Al3GaPAs3 (Cm) | DFT (r2SCAN) | lattice parameter along the a axis 6.866 Å | lattice parameter b 3.968 Å | lattice constant c 13.05 Å | density ρ 3.796 g cm⁻³ | average distance from each atom to its closest neighbor 2.422 Å | average distance between Al and its 4 nearest neighbours 2.431 Å
trigonal Nb2W2S7Te (P3m1, no. 156), Sb-on-W substitution (Sb_W) (site 2 of 2), substitution level 1/6 | HSE06+D3(BJ) (remark: doubtful: the cells may differ in a second way, such as a distortion that only some of them made, so their differences needn't come from the stated change) | average DOS within approximately ±0.4 eV of the Fermi level 0.400 states/eV per atom
Mg2TeS (Cmmm) | DFT (PBEsol) (remark: doubtful: the cell and its end members may not have kept one structure) | mixing enthalpy with respect to P42/mnm MgTe and P42/mnm MgS 20.73 meV atom⁻¹
(11-20) hexagonal Ti2Ge surface (P6_3/mmc, no. 194), thickness t = 13.4 Å | r2SCAN+D3(BJ)+SOC | surface energy 2.20 J/m2
orthorhombic TiCo2NiSi2 (Pmn2_1, no. 31) | hybrid DFT (HSE06) | average DOS within approximately ±0.4 eV of the Fermi level 0.440 states/eV per atom
cubic lithium hexafluorophosphate (Fm-3m, no. 225) | hybrid DFT (HSE06) | lattice parameter along the a axis 7.312 Å | density ρ 2.581 g cm⁻³ | average distance from each atom to its closest neighbor 1.663 Å | minimum interatomic distance 1.608 Å [expt.: LiPF6 (R-3): density 2.84 g/cm³]
(0001) rhombohedral RhPt3Pd3 surface (R-3, no. 148), thickness t = 9.0 Å | hybrid DFT (HSE06) | calculated bandgap 0.00 eV
1T-niobium disulfide, Ru-on-Nb substitution (Ru_Nb), substitution level 1/9 | HISS | average DOS within approximately ±0.4 eV of the Fermi level 0.326 states/eV per atom